Calculated properties

crystal & system & theory & spontaneous polarization P$_{s}$ (half the switched charge along c) [μC cm⁻²] \\
\hline
wurtzite GaN with 12.5% Zn on the cation sublattice compensated by V_N on 4.17% of N sites & zero pressure, single Ga$_{42}$Zn$_{6}$N$_{46}$ SQS realization, uniform (no nucleation or domain walls) switching through the layered hexagonal structure & r2SCAN & 124.5 \\